First-principles data

Task: estimate the DFT-r2SCAN result for V2TiReS8 (Pmm2) (Pmm2 order with 0% unlike pairs) (remark: doubtful: it includes the strain energy of another functional's geometry).
Answer: total energy minus that of the Pmm2 configuration in which 57% of pairs are unlike -1.993 meV/atom